Relaxed structures from a DFT study of the ligand transfer F* + SiCl2(CH3)2 → Cl* + SiFCl(CH3)2, which hands Cl to a top Hf atom (originally bonded to 6 F) on HfF4(100)

They can include metastable forms and reference structures, such as a clean host or a free molecule. Learned potentials proposed many of the starting structures, and made any amorphous part.

A slab (C2Cl2F128H6Hf32Si), relaxed in r2SCAN+rVV10 with the first 54 atoms held:
171
Lattice="12.5099 0 0 -3.1301 12.1119 0 0 0 30" pbc="T T F"
F 6.862 3.337 6
F -0.847 4.198 6.009
F -0.958 9.393 6
F 3.844 10.254 6.009
F 12.185 1.041 6.611
F 3.534 3.062 6.595
F 4.365 7.097 6.611
F 8.224 9.118 6.595
F 9.27 5.714 6.898
F 1.45 11.769 6.898
F 7.005 0.626 7.086
F -0.815 6.682 7.086
F 9.272 3.13 7.294
F 1.452 9.186 7.294
Hf 7.364 2.529 7.61
Hf 10.753 4.718 7.566
Hf -0.456 8.585 7.61
Hf 2.933 10.774 7.566
F 1.586 2.205 8.095
F 6.276 8.261 8.095
F 4.196 5.037 8.199
F 8.885 11.093 8.199
F 5.468 2.561 8.308
F 10.158 8.617 8.308
F 11.482 2.902 8.389
F 3.661 8.958 8.389
Hf -0.117 1.059 8.47
Hf 3.429 3.119 8.461
Hf 4.573 7.115 8.47
Hf 8.118 9.175 8.461
F 7.421 4.031 8.985
F -0.319 5.206 9.028
F -0.399 10.087 8.985
F 4.371 11.262 9.028
F 1.973 4.347 9.243
F 6.662 10.404 9.243
F 10.512 0.708 9.254
F 3.602 1.217 9.28
F 8.157 1.512 9.276
F 6.129 6.044 9.302
F 2.691 6.764 9.254
F 8.292 7.274 9.28
F 0.337 7.568 9.277
F -1.691 12.1 9.302
F 9.638 5.04 9.384
F 1.818 11.096 9.384
F 0.243 1.979 10.409
F 4.248 3.604 10.396
Hf 7.881 5.522 10.368
Hf 1.084 5.927 10.354
F 4.932 8.034 10.409
F 8.938 9.661 10.396
Hf 0.06 11.578 10.368
Hf 5.774 11.983 10.354
F 7.159 0.31 11.417
F 0.61 4.203 11.449
F 6.288 4.6 11.415
F 2.781 5.4 11.414
F -0.67 6.36 11.405
F -1.537 10.657 11.411
F 7.468 11.457 11.415
F 4.665 0.403 11.496
F 2.288 0.923 11.517
F 9.435 1.512 11.521
F 8.667 3.914 11.465
F 9.351 6.44 11.511
F 6.979 6.98 11.522
F 1.619 7.563 11.519
F 0.836 9.969 11.457
F 5.301 10.258 11.452
F 0.002 0.391 12.346
Hf 0.916 2.275 12.334
Hf 4.387 4.43 12.313
F 4.694 6.449 12.347
Hf 5.604 8.326 12.335
Hf 9.074 10.484 12.31
F 2.787 3.084 12.362
F 7.47 9.141 12.371
F 5.17 2.577 12.741
F 11.422 2.57 12.716
F 3.603 8.631 12.702
F 9.854 8.625 12.733
F 2.508 10.812 13.046
Hf 5.954 0.713 13.11
F 7.553 2.063 13.112
Hf 9.429 2.869 13.13
F 10.344 4.753 13.092
Hf 10.659 6.767 13.11
F -0.268 8.128 13.076
Hf 1.611 8.927 13.122
F 0.9 3.622 13.925
F 5.697 4.777 13.933
F -0.194 5.793 13.925
F 5.573 9.671 13.934
F -2.124 10.813 13.917
F 4.017 0.515 13.983
F 9.728 0.971 14.021
F 1.615 1.22 14.023
F 8.09 4.2 14.003
F 3.178 4.914 13.969
F 8.72 6.591 14.007
F 1.923 7.056 14.038
F 6.292 7.276 14.05
F 0.262 10.234 14.018
F 7.862 10.97 13.973
F 4.451 11.824 13.951
F 6.066 1.439 15.042
F -1.71 7.498 15.035
F 2.368 9.291 15.028
F 10.168 3.18 15.057
Hf 1.442 5.273 15.082
Hf 7.167 5.694 15.1
Hf 6.107 11.322 15.069
Hf -0.67 11.738 15.082
F 2.295 3.652 16.037
F 7.022 9.709 16.011
F 8.307 0.783 16.14
F -0.181 4.426 16.132
F -2.457 12.095 16.12
F 6.768 3.894 16.164
F 8.92 5.199 16.199
F 5.412 5.962 16.234
F 0.514 6.822 16.179
F -1.092 9.983 16.192
F 4.544 10.466 16.198
F 1.088 11.276 16.195
F 2.818 1.163 16.401
F 2.819 6.05 16.428
F 7.52 7.201 16.439
F 7.441 12.094 16.471
Hf 6.865 2.007 16.973
Hf 10.471 4.101 16.979
Hf -0.938 8.062 16.974
F 9.554 8.458 17.033
Hf 2.636 10.159 16.978
F 11.519 2.266 17.126
F 4.862 2.429 17.079
F 3.556 8.288 17.085
F 8.794 2.893 17.29
F 10.891 6.12 17.349
F 0.943 8.979 17.261
F 6.201 0.075 17.35
Hf 12.026 0.432 17.83
Hf 7.636 8.828 17.833
Hf 2.869 2.671 17.855
Hf 4.236 6.514 17.864
F 3.895 4.487 18.082
F 5.774 7.85 18.098
F 8.988 10.556 18.122
F 1.287 1.177 18.365
F 1.427 3.739 18.509
F 6.562 10.233 18.573
F 6.82 2.249 18.846
F -1.011 8.257 18.839
F 2.738 10.101 18.848
F 10.583 4.019 18.851
F 5.835 5.613 19.139
F 8.227 7.859 19.347
F 3.618 1.967 19.44
F 11.141 0.723 19.455
Cl 2.909 6.878 19.733
H 8.196 3.913 20.059
H 8.664 5.632 20.149
C 8.077 4.843 20.617
Si 6.314 5.305 20.736
H 5.231 3.122 20.798
H 4.105 4.403 21.292
C 5.136 4.053 21.359
H 8.48 4.682 21.62
Cl 6.049 7.099 21.661
H 5.353 3.844 22.409

A slab (C2Cl2F128H6Hf32Si), relaxed in r2SCAN+rVV10 with the first 54 atoms held:
171
Lattice="12.5099 0 0 -3.1301 12.1119 0 0 0 30" pbc="T T F"
F 6.862 3.337 6
F -0.847 4.198 6.009
F -0.958 9.393 6
F 3.844 10.254 6.009
F 12.185 1.041 6.611
F 3.534 3.062 6.595
F 4.365 7.097 6.611
F 8.224 9.118 6.595
F 9.27 5.714 6.898
F 1.45 11.769 6.898
F 7.005 0.626 7.086
F -0.815 6.682 7.086
F 9.272 3.13 7.294
F 1.452 9.186 7.294
Hf 7.364 2.529 7.61
Hf 10.753 4.718 7.566
Hf -0.456 8.585 7.61
Hf 2.933 10.774 7.566
F 1.586 2.205 8.095
F 6.276 8.261 8.095
F 4.196 5.037 8.199
F 8.885 11.093 8.199
F 5.468 2.561 8.308
F 10.158 8.617 8.308
F 11.482 2.902 8.389
F 3.661 8.958 8.389
Hf -0.117 1.059 8.47
Hf 3.429 3.119 8.461
Hf 4.573 7.115 8.47
Hf 8.118 9.175 8.461
F 7.421 4.031 8.985
F -0.319 5.206 9.028
F -0.399 10.087 8.985
F 4.371 11.262 9.028
F 1.973 4.347 9.243
F 6.662 10.404 9.243
F 10.512 0.708 9.254
F 3.602 1.217 9.28
F 8.157 1.512 9.276
F 6.129 6.044 9.302
F 2.691 6.764 9.254
F 8.292 7.274 9.28
F 0.337 7.568 9.277
F -1.691 12.1 9.302
F 9.638 5.04 9.384
F 1.818 11.096 9.384
F 0.243 1.979 10.409
F 4.248 3.604 10.396
Hf 7.881 5.522 10.368
Hf 1.084 5.927 10.354
F 4.932 8.034 10.409
F 8.938 9.661 10.396
Hf 0.06 11.578 10.368
Hf 5.774 11.983 10.354
F 7.158 0.312 11.415
F 0.61 4.204 11.448
F 6.288 4.601 11.416
F 2.782 5.401 11.413
F -0.669 6.359 11.408
F -1.537 10.656 11.411
F 7.467 11.456 11.415
F 4.664 0.403 11.495
F 2.288 0.923 11.517
F 9.435 1.512 11.521
F 8.667 3.913 11.463
F 9.35 6.44 11.512
F 6.978 6.98 11.522
F 1.619 7.563 11.519
F 0.836 9.969 11.458
F 5.3 10.259 11.453
F 0.002 0.39 12.345
Hf 0.916 2.274 12.334
Hf 4.386 4.43 12.314
F 4.693 6.449 12.349
Hf 5.603 8.326 12.335
Hf 9.074 10.484 12.31
F 2.786 3.084 12.362
F 7.47 9.14 12.37
F 5.17 2.577 12.74
F 11.422 2.57 12.714
F 3.603 8.631 12.702
F 9.854 8.625 12.734
F 2.507 10.813 13.048
Hf 5.954 0.713 13.109
F 7.554 2.064 13.114
Hf 9.43 2.87 13.128
F 10.344 4.753 13.088
Hf 10.658 6.768 13.113
F -0.268 8.127 13.077
Hf 1.61 8.926 13.123
F 0.897 3.622 13.924
F 5.696 4.777 13.934
F -0.201 5.793 13.936
F 5.575 9.669 13.934
F -2.123 10.814 13.918
F 4.456 11.823 13.942
F 4.013 0.515 13.981
F 9.732 0.973 14.019
F 1.613 1.221 14.024
F 8.09 4.204 14
F 3.178 4.911 13.97
F 8.723 6.594 14.01
F 1.92 7.054 14.038
F 6.294 7.275 14.05
F 0.26 10.232 14.021
F 7.863 10.969 13.973
F 6.065 1.432 15.039
F -1.71 7.506 15.039
F 2.367 9.29 15.026
F 10.169 3.184 15.054
Hf 1.442 5.268 15.085
Hf 7.167 5.693 15.099
Hf 6.107 11.325 15.064
Hf -0.67 11.74 15.085
F 2.291 3.649 16.041
F 7.022 9.71 16.011
F 8.308 0.781 16.134
F -0.179 4.423 16.138
F -2.457 12.094 16.121
F 6.771 3.894 16.161
F 8.92 5.203 16.198
F 5.417 5.964 16.238
F 0.519 6.821 16.184
F -1.096 9.98 16.197
F 4.547 10.464 16.194
F 1.084 11.272 16.195
F 2.82 1.163 16.405
F 2.821 6.044 16.428
F 7.521 7.204 16.439
F 7.441 12.094 16.467
Hf 6.868 2.004 16.973
Hf 10.469 4.104 16.98
Hf -0.93 8.061 16.977
Hf 2.639 10.16 16.975
F 11.509 2.268 17.135
F 4.87 2.433 17.076
F 3.552 8.284 17.069
F 9.558 8.444 17.06
F 6.2 0.07 17.34
F 8.796 2.893 17.28
F 10.895 6.12 17.347
F 0.946 8.982 17.266
Hf 12.024 0.434 17.829
Hf 7.636 8.833 17.824
Hf 2.885 2.671 17.867
Hf 4.232 6.517 17.861
F 3.916 4.491 18.08
F 5.765 7.867 18.084
F 8.986 10.553 18.113
F 1.276 1.188 18.361
F 1.452 3.747 18.528
F 6.566 10.233 18.579
F 6.843 2.217 18.843
F -1 8.248 18.844
F 2.762 10.093 18.843
F 10.564 4.03 18.853
F 5.815 5.675 19.185
F 3.619 1.906 19.423
F 8.171 7.864 19.37
F 11.141 0.704 19.459
Cl 2.894 6.896 19.722
H 8.072 3.885 20.059
H 8.673 5.559 20.199
C 8.026 4.803 20.646
Si 6.31 5.418 20.785
H 6.579 7.811 21.199
Cl 5.03 3.978 21.425
H 8.414 4.577 21.642
C 6.03 6.997 21.673
H 4.972 7.252 21.72
H 6.398 6.892 22.696
